DFT results

| compound | symmetry | case | method | remark | result |
|---|---|---|---|---|---|
| the reaction AlF3* → AlF2* + F* on Al-terminated NiAl(100) | - | - | harmonic transition-state theory on rev-vdW-DF2 | this method missed its lab check on barriers | log10 of the forward rate constant in s⁻¹ (200 °C) 8.2; log10 of the forward rate constant in s⁻¹ (300 °C) 9.0; log10 of the forward rate constant in s⁻¹ (400 °C) 9.7; log10 of the backward rate constant in s⁻¹ (300 °C, per site at unit coverages) 9.3; log10 of the reaction probability per collision from the gas (300 °C) 0.0 |
| Ru2 cluster on a (101)-oriented α-cristobalite SiO₂ substrate with NH₂ at an areal density of 4.9 nm⁻² | - | - | r2SCAN+rVV10 | the surface is metastable, as it has a lower form; this method missed its lab check; reactions weren't searched for, so a lower one may exist | energy of a form that breaks surface bonds, relative to the lowest intact form -0.71 eV |
| dissociation of adsorbed SiH₄ to adsorbed SiH₃ and H on Mo(110) with 1.7 preadsorbed acetylacetonate ligands per nm² | - | 1.75 nm² cell, acac: acetylacetonate | optB88-vdW//rev-vdW-DF2 | the same calculation in rev-vdW-DF2 missed its lab check on clean surfaces' barriers; the layer rearranges into a higher form than its reference, and a lower one may exist; an adsorbed state may be short-lived; it may split as it lands; the search may have missed a lower arrangement of the layer; no saddle, as the path falls straight to the products; the top lies below the separated reactants or products | energy of the proposed path's top above the adsorbed reactant -0.12 eV |
| clean Pt(111) | - | surface Pt atom (bonded to 9 Pt, and to O of the adsorbate; level with the adsorbate-free surface's top heavy atom; one of 6 alike) beside reacted O3 (split into O2 (on Pt) and O (on Pt)), adsorbed at an areal density of 0.94/nm² | PBEsol ΔSCF on r2SCAN+rVV10 geometries | other products may be lower | core-level Pt 4f7/2 binding energy (from the Fermi level, calibrated to one measured line) 71.13 eV; core-level Pt 4f7/2 binding-energy shift (relative to the substrate's own line) 0.07 eV |
| non-crystalline In–Ga–Zn oxide with [In]:[Ga]:[Zn] = 1:4:1 | - | O atom (bonded to 1 In, 2 Ga and 1 Zn; 3.35 Å from the defect) at an O vacancy (charge 0; the missing O was bonded to 2 Ga and 1 Zn; nearest metals Ga at 1.6 Å, Zn at 1.7 Å, Ga at 2.2 Å, Ga at 2.6 Å and In at 3.3 Å) | r2SCAN meta-GGA | such values missed their lab check; a learned potential made the glass | quadrupole coupling C_Q of ¹⁷O -1.49 MHz; field-gradient asymmetry η 0.38 |
| titanium(III) nitride | Fm-3m | randomly placed W atoms on Ti sites, 6% of Ti sites, equivalent to 2.9 per 100 total lattice sites | DFT (PBEsol) | - | density of states at the Fermi level 0.40 states/(eV atom) |
| amorphous In-Zn oxide (In:Zn = 2:1) | - | In atom (bonded to 6 O; to 5 O without the defect; 2.61 Å from the defect) at interstitial H (charge +1; as a hydroxyl; nearest metals In at 2.6 Å, In at 2.7 Å, In at 3.0 Å, In at 3.1 Å and In at 3.1 Å) | HSE06 on r2SCAN geometries | such values missed their lab check, which had only other elements; a learned potential made the glass; includes a lasting rearrangement of the glass | quadrupole coupling C_Q of ¹¹⁵In 273 MHz |
| the product complex of the gas-phase ligand exchange InHF2 + SiH4 → InH2F + SiH3F | - | singlet | r2SCAN-D4//ωB97X-D3(BJ) | not checked against measurements | enthalpy at 298 K relative to the separated reactants -111.1 kJ/mol |
| cubic Y2O3 | Ia-3 | Pd migration by the interstitial mechanism, path: the lowest for long-range travel, charge 0 | r2SCAN meta-GGA | a rival form or path lies close; not checked against measurements | lowest principal value of the saddle's elastic dipole less the ground state's orientation average (positive if it expands the crystal) -6.2 eV; middle principal value of the saddle's elastic dipole less the ground state's orientation average (positive if it expands the crystal) -3.1 eV; highest principal value of the saddle's elastic dipole less the ground state's orientation average (positive if it expands the crystal) -1.4 eV |
| step HfBr* + H* → Hf* + HBr* on Si-terminated HfSi(210) with axes ordered b < c < a | - | - | r2SCAN+rVV10//rev-vdW-DF2 | the same calculation in rev-vdW-DF2 missed its lab check; no saddle, and the path may rise further | energy of the proposed path's top above the separately adsorbed reactants 2.90 eV |
| diffusive transport of hydrogen in the bulk of copper | - | - | r2SCAN+rVV10 | the same calculation in r2SCAN missed its lab check | activation energy including any defect formation 0.38 eV |
| wurtzite ZnO | P63mc | Ag on Zn's site next to Si on Zn's site, in its lowest form at each charge | DD-r2SCAN | not checked against measurements | relaxation volume (charge +1, Fermi level at the valence band top) 5.5 Å³; relaxation volume (charge +1, Fermi level at the conduction band bottom) 8.0 Å³; slope of the formation energy with tensile biaxial strain in the (001) plane (charge +1, Fermi level at the valence band top) -79 meV/%; slope of the formation energy with tensile strain under uniaxial stress along [100] (charge +1, Fermi level at the valence band top, minimum over orientations) -41 meV/%; slope of the formation energy with tensile strain under uniaxial stress along [100] (charge +1, Fermi level at the valence band top, maximum over orientations) -11 meV/% |